DFT results

## Bi1 Ti1 Zr1 in P4/nmm
LDA (VWN) results
computed band gap: 0.00 eV